Computed values

Q: What does r2SCAN+rVV10 with HSE06 band edges give for hexagonal La(0001) on ZnGeP₂(110) (remark: this method failed a lab check: a barrier's change between two metals on one substrate)?
A: The electron barrier is 0.651 eV and the hole barrier is 1.22 eV.

Q: What does r2SCAN+rVV10 give for Cu₂ZnGeSe₄(001) on Cu₂ZnSnS₄(001), lattice match 2?
A: The work of separation is 1.16 J/m², the shortest distance across is 2.19 Å and the interface dipole is -0.163 eV.

Task: estimate the a dielectric-dependent hybrid+SOC result for AgTaO3/Ba0.5Pb0.5Ti0.25Ge0.75O3 on PbTiO3(001) (remark: this method failed a lab check: barrier for electrons).
Answer: electron barrier from the first layer into the second -0.364 eV

Task: estimate the r2SCAN+rVV10 with HSE06 band edges result for TiAl(110) on SrBi₂Ta₂O₉(100) (remark: this method failed a lab check: a barrier's change between two metals on one substrate).
Answer: electron barrier 1.32 eV and hole barrier 2.41 eV

Task: estimate the r2SCAN+rVV10 with HSE06 band edges result for Cu₂GeTe₃(010) on InP(100), lattice match 2 (remark: this method failed a lab check: a barrier's change between two metals on one substrate).
Answer: electron barrier 0.389 eV and hole barrier 0.993 eV

Q: What does r2SCAN+rVV10 with HSE06 band edges give for a SrO₂(001)/Cu₂ZnSnS₄(001) heterostructure?
A: The valence offset (film less substrate) is -1.21 eV and the conduction offset (film less substrate) is 2.17 eV.

Q: What does r2SCAN+rVV10 give for RuP₂(101) on LiI(100)?
A: The work of separation is 0.523 J/m², the shortest distance across is 2.65 Å and the interface dipole is 1.03 eV.

Q: What does r2SCAN+rVV10 give for NbC(100) on TiAl(001)?
A: The work of separation is 4.19 J/m², the shortest distance across is 2.12 Å and the contact potential is -0.992 eV.

Q: What does r2SCAN+rVV10 give for Tc(0001) on Ag₂SO₄(001)?
A: The shortest distance across is 2.14 Å and the interface dipole is -0.666 eV.

Task: estimate the r2SCAN+rVV10 result for the interface between Au(111) and B₂O₃(011̄1) (trigonal boria type) (remark: this method failed a lab check: a work of adhesion's change between two substrates).
Answer: work of separation 0.340 J/m², work of adhesion (at most twice the metal's surface energy) 0.343 J/m² and contact angle 136 degrees

Task: estimate the r2SCAN+rVV10 result for Fe(110) on OsSb₂(010).
Answer: shortest distance across 2.45 Å and interface dipole 0.358 eV

Q: What does r2SCAN+rVV10 with HSE06 band edges give for the Ta(110)/1L ZrNCl junction (remark: this method failed a lab check: a barrier's change between two contacts, against spectra)?
A: The electron barrier is -0.0304 eV and the hole barrier is 2.91 eV.

Task: estimate the r2SCAN+rVV10 result for cubic C(110) on SrV₂O₆(001).
Answer: shortest distance across 1.42 Å

Task: estimate the r2SCAN+rVV10 result for P41212 SiO2(001) on R-3m Ge4As2Te7(0001).
Answer: work of separation 0.780 J/m², shortest distance across 2.27 Å and interface dipole 2.64 eV

Task: estimate the r2SCAN+rVV10 result for CaSc₂O₄(100) on hexagonal MoTe₂(0001).
Answer: work of separation 0.371 J/m², shortest distance across 3.16 Å and interface dipole -0.177 eV

Task: estimate the r2SCAN+rVV10 result for P63/mmc Ta2GaC(0001) on Pnma CaTiO3(100) (remark: this method failed a lab check: work of separation).
Answer: work of separation 2.47 J/m²

Task: estimate the r2SCAN+rVV10 with HSE06 band edges result for a Ba₃TiS₅(001)/Sr₂ZnN₂(001) heterostructure.
Answer: valence offset (film less substrate) -1.48 eV and conduction offset (film less substrate) -0.901 eV

Task: estimate the r2SCAN+rVV10 result for Al(100) on TaB(010), lattice match 2.
Answer: work of separation 4.43 J/m², shortest distance across 2.51 Å and contact potential 0.00324 eV

Task: estimate the r2SCAN+rVV10 result for Ag(001) on GeO2(0001) (quartz structure) (remark: this method failed a lab check: a work of adhesion's change between two substrates).
Answer: work of separation 0.440 J/m², work of adhesion (at most twice the metal's surface energy) 0.444 J/m² and contact angle 131 degrees

Q: What does r2SCAN+rVV10 with HSE06 band edges give for an ε-GaSe(0001)/CoF₂(100) heterostructure?
A: The valence offset (film less substrate) is 2.44 eV and the conduction offset (film less substrate) is -0.746 eV.

Q: What does r2SCAN+rVV10 give for NdSe(100) on Sb₂Te₂Se(0001)?
A: The shortest distance across is 3.14 Å and the interface dipole is -1.52 eV.

Task: estimate the r2SCAN+rVV10 result for hexagonal Co(101̄1) on Bi(011̄2).
Answer: work of separation 2.14 J/m², shortest distance across 2.67 Å and contact potential 0.903 eV

Task: estimate the r2SCAN+rVV10 with HSE06 band edges result for a V₂O₅(001)/FeAs₂(001) heterostructure.
Answer: valence offset (film less substrate) -1.82 eV and conduction offset (film less substrate) -0.311 eV

Task: estimate the r2SCAN with HSE06 band edges result for a Mg/ZnSe(001) Schottky junction (remark: this method failed a lab check: a barrier's change between two contacts on one III–V crystal; this method failed a lab check: a barrier's change between two nitrides or other such compounds on Si or Ge).
Answer: electron barrier 0.654 eV and hole barrier 1.64 eV
Measurements on Mg on ZnSe find a Schottky barrier for electrons of 0.49 eV (300 K, n-type, highest reported value).

Q: What does r2SCAN+rVV10 give for MgI₂(0001) on InP(111)B?
A: The work of separation is 0.253 J/m², the shortest distance across is 3.50 Å and the interface dipole is -0.576 eV.

Q: What does r2SCAN+rVV10 with HSE06 band edges give for a Ba₄As₂O(001)/SiO₂(100) (I4̄2d) heterostructure, lattice match 2?
A: The valence offset (film less substrate) is 5.58 eV and the conduction offset (film less substrate) is -1.11 eV.

Q: What does r2SCAN+rVV10 give for Au(111) on HfO2(100) (polar orthorhombic hafnia structure) (remark: this method failed a lab check: a work of adhesion's change between two substrates)?
A: The work of separation is 0.640 J/m², the work of adhesion (at most twice the metal's surface energy) is 0.641 J/m² and the contact angle is 118 degrees.

Q: What does r2SCAN+rVV10 give for Pt(111) on BaNiO₃(101̄0) (remark: this method failed a lab check: work of separation)?
A: The work of separation is 0.824 J/m².

Task: estimate the r2SCAN+rVV10 result for In(101) on VNi₃(101), lattice match 4.
Answer: work of separation 3.38 J/m², shortest distance across 2.51 Å and contact potential -0.746 eV

Task: estimate the r2SCAN+rVV10 result for CuMnAs(001) on NiO(100).
Answer: shortest distance across 2.02 Å and interface dipole 0.818 eV

Q: What does r2SCAN+rVV10 give for Mo₂N(001) on GaS(0001) (remark: this method failed a lab check: work of separation)?
A: The work of separation is 1.11 J/m².

Task: estimate the r2SCAN+rVV10 result for V₂AlC(0001) on BaMg₂Sb₂(0001) (remark: this method failed a lab check: work of separation).
Answer: work of separation 2.48 J/m²